Calculations on Ni6InSn (P-6m2) with DFT (LDA) yield a near-Fermi-level density of states (DOS, window half-width ≈ 0.2 eV) of 0.994 states/eV per atom.